DFT results

LiClO$_{4}$ [Pmn2$_{1}$] was studied in r2SCAN+rVV10, where its theoretical bandgap energy equals 6.91 eV.
Cs$_{2}$SrV$_{4}$O$_{12}$ [P4/mmm] was studied in DFT-PBE, where its density ρ equals 3.41 g/cm^3, its decomposition energy (negative if stable) equals -16 meV per atom and its cohesive energy per atom equals 5.79 eV/atom.
NaY(CO$_{3}$)$_{2}$ [P-31c] was studied in hybrid DFT (HSE06), where its theoretical direct band gap equals 6.34 eV.
LiNbO3-type MnSnO$_{3}$ was studied in DFT (r2SCAN), where its net spin moment equals 0.00 μB/atom.
Within DFT-PBE, RbZn$_{4}$As$_{3}$ [P4/mmm] is found to have a density ρ of 5.10 g/cm^3, a decomposition energy (negative if stable) of -23 meV per atom, a cohesive energy per atom of 2.06 eV/atom and a DOS at the Fermi level of 0.04 per eV per atom.
Within DFT (r2SCAN), FeNiSi [Pnma] (spin-paired calculation) is found to have a density ρ of 7.51 g/cm^3, a cohesive energy per atom of 4.85 eV/atom and a DOS at the Fermi level of 0.815 per eV per atom.
Within r2SCAN+U, LiFe$_{2}$VO$_{6}$ [R3] is found to have a ΔE$_{f}$ of -1.97 eV/atom.
double perovskite Ba$_{2}$EuNbO$_{6}$ [I4/m] was studied in DFT (r2SCAN) (remark: the magnetic order is undecided), where its net spin moment equals 0.60 μB/atom.